DFT results

Calculations on the (010) face of AlInN2 (Pna2_1) (d_slab = 10.0 Å) with HSE06 yield an ionization energy of 6.19 eV.